Within r2SCAN meta-GGA, the Vac_{O}[0] defect (site 8 of 8) in ordered Mg0.25Cd0.125Zn0.625O (space group R3m, rhombohedral) (supercell of 48 atoms) is found to have a mean outward shift of the defect site's first shell of neighbours of -0.240 Å and a largest shift of a host atom of 0.296 Å.

Within DFT (PBEsol), the Vac_{Lu}[0] defect (site 2 of 2) in ScLu2YO6 (space group R3, rhombohedral) (supercell of 30 atoms) is found to have a net spin moment of the cell of 3 μB and a largest spin moment on one atom of 0.450 μB.

A (100) film of PdAuAg (about 9 Å thick (on the ordered crystal's own axes), with Mg for the outermost Ag) was studied in r2SCAN meta-GGA, where its work function equals 4.49 eV.

The Vac_{Cu}[0] defect in Cu2Ag (space group Fd-3m, cubic) (supercell of 24 atoms) was studied in BEEF-vdW, where its density of states within about 0.4 eV of the Fermi level equals 0.301 states/eV per atom.

CuCaAs (space group P-62m, hexagonal) was studied in DFT-LDA, where its theoretical band gap equals 0.00 eV.

Within r2SCAN meta-GGA, a (11-20)-oriented surface of AgNiPt2 (space group R-3m, rhombohedral) (8.2 Å thin film) is found to have a theoretical band gap of 0.00 eV.

Within DFT (PBEsol), Al2AgTi (space group P4mm, tetragonal) is found to have a volume of 16.1 Å³ per atom.

A (311)-oriented surface of nickel (Ni) (space group Fm-3m, cubic) (11.5 Å thin film) was studied in DFT (PBEsol), where its mean distance to the nearest neighbour equals 2.401 Å, its distance between the film's outermost nuclei equals 10.21 Å and its shortest distance between two atoms equals 2.367 Å.

Within r2SCAN meta-GGA, a (100)-oriented surface of ordered In0.2Ga0.8As0.2Sb0.8 (space group Imm2, orthorhombic) (6.5 Å thin film) is found to have an electron affinity of 4.55 eV.

A (100) film of Ta4N5 (about 14 Å thick, with C for the outermost N) was studied in optPBE-vdW, where its density of states within about 0.2 eV of the Fermi level equals 0.300 states/eV per atom.

Within rVV10+U, a (100)-oriented surface of CuPrSb2 (space group P4/nmm, tetragonal) (4.3 Å thin film) is found to have a density of states within about 0.2 eV of the Fermi level of 0.622 states/eV per atom, a spin polarisation near the Fermi level of 16.85 % and a largest spin moment on one atom of 2.003 μB.

Within r2SCAN meta-GGA, a (110)-oriented surface of Ni5As (space group C2/m, monoclinic) (12.2 Å thin film) is found to have a surface energy of 1.72 J/m².

Within optB88-vdW, Pd6Sc3In2Y (space group Immm, orthorhombic) (remark: doubtful: it includes the strain energy of another functional's geometry) is found to have a formation energy of -0.86 eV per atom.

Within DFT (PBEsol), a (100)-oriented surface of Pd2YSi2 (space group I4/mmm, tetragonal) (10.2 Å thin film) is found to have a work function of 4.37 eV.

The (0001) surface of Ru2Co (space group P-3m1) (6.3 Å film) was studied in MACE-MPA-0 (machine-learned potential), where its surface energy equals 2.53 J/m².

Cu5Pt7 (space group Pmm2, orthorhombic) was studied in r2SCAN meta-GGA, where its density of states within about 0.4 eV of the Fermi level equals 0.704 states/eV per atom.